Calculated properties

Compound & Symmetry & System & Functional & Result \\
\hline
ZrPd12Bi3 intermetallic & P4/mmm, #123 & neutral V_Pd (site 1 of 5), 32-atom cell, from the pure elements & r²SCAN & formation energy 2.09 eV \\
β-rubidium silanide & - & (100) face, 13.8 Å film & PET-OMAD-S (machine-learned potential) & surface energy 0.18 J/m² \\